Simulation summary

According to r2SCAN+rVV10 with HSE06 band edges, the pyrochlore-type La2Zr2O7(110)/cubic LiI(100) heterojunction, coincidence cell 2 has a valence-band offset (La2Zr2O7 minus LiI) of -1.04 eV and a conduction-band offset (La2Zr2O7 minus LiI) of -0.460 eV.